Computed values

## a-InGaZnO₄ (low density, 5.24 g/cc), In atom (bonded to 5 O; 3.09 Å from the defect) at interstitial H (charge -1; as H on metal; nearest metals Zn at 1.6 Å, Zn at 2.6 Å, Ga at 2.7 Å, Zn at 3.1 Å and In at 3.1 Å)
HSE06 on r2SCAN geometries results
remark: such values missed their lab check, which had only other elements; a learned potential made the glass; usually not the lowest form at this charge
quadrupole coupling C_Q of ¹¹⁵In: 174 MHz

## In-Ga-Zn oxide (amorphous, 10:1:1 metal atomic ratio), In atom (bonded to 4 O; to 5 O without the defect; 2.30 Å from the defect) at an O vacancy (charge +2; the missing O was bonded to 3 In; nearest metals In at 2.1 Å, In at 2.3 Å, In at 2.5 Å, In at 2.9 Å and In at 3.4 Å)
LAK on r2SCAN geometries results
remark: such values missed their lab check, which had only other elements; a learned potential made the glass
quadrupole coupling C_Q of ¹¹⁵In: 208 MHz

## amorphous In₂O₃ (a-In₂O₃), In atom (bonded to 6 O; 2.51 Å from the defect) at interstitial H (charge -1; as a hydroxyl; nearest metals In at 2.4 Å, In at 2.5 Å, In at 2.6 Å, In at 2.8 Å and In at 3.1 Å)
HSE06 on r2SCAN geometries results
remark: such values missed their lab check, which had only other elements; a learned potential made the glass; the structure isn't a minimum in HSE06; metals trap two of the electrons, and in HSE06 such forms are almost never as stable as charge +1; includes a lasting rearrangement of the glass
quadrupole coupling C_Q of ¹¹⁵In: 209 MHz

## amorphous In-Ga oxide (In:Ga = 2:1), In atom (bonded to 5 O at 2.05 to 2.13 Å), defect-free, quenched sample 2
LAK on r2SCAN geometries results
remark: such values missed their lab check, which had only other elements; a learned potential made the glass
quadrupole coupling C_Q of ¹¹⁵In: 248 MHz

## amorphous In-Ga-Zn oxide (In:Ga:Zn = 1:1:2), In atom (bonded to 5 O at 2.04 to 2.20 Å) (the higher in coupling of 2 such), defect-free, quenched sample 5
HSE06 on r2SCAN geometries results
remark: such values missed their lab check, which had only other elements; a learned potential made the glass
quadrupole coupling C_Q of ¹¹⁵In: 241 MHz

## amorphous In-Ga-Zn oxide (In:Ga:Zn = 5:1:6), In atom (bonded to 6 O at 2.06 to 2.33 Å), defect-free, quenched sample 1
r2SCAN with semicore states results
remark: such values missed their lab check, which had only other elements; a learned potential made the glass
quadrupole coupling C_Q of ¹¹⁵In: -181 MHz

## In-Ga-Zn oxide (amorphous, 2:1:2 metal atomic ratio), In atom (bonded to 6 O; 3.87 Å from the defect) at interstitial H (charge -1; as H on metal; nearest metals Zn at 1.6 Å, In at 2.0 Å, Zn at 2.8 Å, Zn at 3.5 Å and Zn at 3.6 Å)
LAK on r2SCAN geometries results
remark: such values missed their lab check, which had only other elements; a learned potential made the glass; usually not the lowest form at this charge
quadrupole coupling C_Q of ¹¹⁵In: -123 MHz

## amorphous InZnO_x (In/Zn = 1/1), In atom (with a share of the trapped electrons; neighbours O at 2.18, 2.26, 2.26, 2.34 and 2.43 Å; nearest metal In at 2.80 Å; 2.59 Å from the defect) at interstitial H (charge -1; as a hydroxyl; nearest metals In at 2.6 Å, In at 2.6 Å, Zn at 2.7 Å, In at 2.7 Å and Zn at 2.7 Å)
LAK on r2SCAN geometries results
remark: such values missed their lab check, which had only other elements; a learned potential made the glass; the structure isn't a minimum in HSE06; it may ionize in a larger cell; metals trap two of the electrons, and in HSE06 such forms are almost never as stable as charge +1; includes a lasting rearrangement of the glass
quadrupole coupling C_Q of ¹¹⁵In: 290 MHz
field-gradient asymmetry η: 0.18

## amorphous In-Ga oxide (In:Ga = 1:1), In atom (bonded to 5 O; 3.04 Å from the defect) at interstitial H (charge +1; as a hydroxyl; nearest metals In at 2.7 Å, In at 2.7 Å, In at 2.9 Å, Ga at 2.9 Å and In at 3.0 Å)
HSE06 on r2SCAN geometries results
remark: such values missed their lab check, which had only other elements; a learned potential made the glass
quadrupole coupling C_Q of ¹¹⁵In: 272 MHz

## In-Ga-Zn oxide (amorphous, 5:1:3 metal atomic ratio), In atom (bonded to 6 O at 2.10 to 2.48 Å), defect-free, quenched sample 4
HSE06 on r2SCAN geometries results
remark: such values missed their lab check, which had only other elements; a learned potential made the glass
quadrupole coupling C_Q of ¹¹⁵In: 157 MHz

## amorphous In-Zn oxide (In:Zn = 1:2), In atom (bonded to 6 O; 3.81 Å from the defect) at an O vacancy holding one H (charge +1; as H on metal; the missing O was bonded to 4 In; nearest metals In at 1.9 Å, In at 2.2 Å, In at 2.5 Å, Zn at 2.9 Å and In at 2.9 Å)
DFT (r2SCAN) results
remark: such values missed their lab check, which had only other elements; a learned potential made the glass
quadrupole coupling C_Q of ¹¹⁵In: 317 MHz
field-gradient asymmetry η: 0.59

## In-Ga-Zn oxide (amorphous, 1:1:4 metal atomic ratio), In atom (neighbours O at 2.01, 2.08, 2.10 and 2.24 Å; nearest metal Zn at 3.12 Å; 2.66 Å from the defect) at an O vacancy (charge +2; the missing O was bonded to 1 In, 1 Ga and 2 Zn; nearest metals Ga at 2.0 Å, Zn at 2.1 Å, Zn at 2.6 Å, In at 2.7 Å and Zn at 3.2 Å)
DFT (r2SCAN) results
remark: such values missed their lab check, which had only other elements; a learned potential made the glass; includes a lasting rearrangement of the glass; the sign means little, as η is near 1
quadrupole coupling C_Q of ¹¹⁵In: -330 MHz
field-gradient asymmetry η: 0.97